compound & symmetry & method & result \\
\hline
Eu2Ru2O7 & Fd-3m & r2SCAN & interband ε2 (3 eV) 5.6; interband ε2 (5 eV) 5.1 \\
LaCo$_3$Ga$_2$ & No. 191 & r2SCAN & states at the Fermi level per eV per atom of its element (La 5d) 0.39; states at the Fermi level per eV per atom of its element (La 4f) 0.076; states at the Fermi level per eV per atom of its element (Co 3d) 0.93; states at the Fermi level per eV per atom of its element (Ga 4s) 0.028; states at the Fermi level per eV per atom of its element (Ga 4p) 0.32 \\
Mg$_8$GaSn$_2$ & No. 12 & r2SCAN & states at the Fermi level 0.35 per eV per atom \\
MgNbFe4 & F-43m & r2SCAN & reflectance (450 nm) 54 %; reflectance (550 nm) 59 %; reflectance (633 nm) 56 %; reflectance (650 nm) 55 % \\